Calculated properties

According to r2SCAN+U, AsCoGeO$_6$ (C2/c, #15) has an electrons per atom (filled shells, As 4s) of 0.7, a band centre from the valence band top (filled shells, As 4s) of -9.74 eV, an electrons per atom (filled shells, As 4p) of 1.1, a band centre from the valence band top (filled shells, As 4p) of -5.63 eV, an electrons per atom (filled shells, O 2p) of 5.0 and a band centre from the valence band top (filled shells, O 2p) of -3.02 eV.
At the r2SCAN+rVV10 level, AsFO (P2$_1$/c, #14) shows an electron mass (at 10° from the normal to the ab plane) of 0.46 m_e, an electron mass (at 10° from a) of 2.3 m_e and an electron mass (along b) of 5.8 m_e.
At the r2SCAN level, Ni$_3$YZn$_2$ (Cmmm, #65) shows a mean Bader basin volume (Y) of 15.0 Å³, a mean Bader basin volume (Ni) of 14.2 Å³ and a mean Bader basin volume (Zn) of 14.2 Å³.
According to r2SCAN+rVV10, In$_2$Se$_6$Ta$_2$Ti (C2/m, #12) has a quadrupole coupling size (Ti) of 11.0 MHz, a highest NQR line (Ti) of 2.16 MHz, a field gradient Vzz (Ta) of 9.48 ×10²¹ V/m², a field gradient's asymmetry (Ta) of 0.62, a quadrupole coupling size (Ta) of 726 MHz and a highest NQR line (Ta) of 149 MHz.